Simulation summary

With r2SCAN+D3(BJ)-ATM, we obtain for a Ti substitutional on Ga (Ti_Ga) in GaS (R-3m, no. 166) (on 1 of 14 sublattice sites) an energy of substitution of 0.33 eV.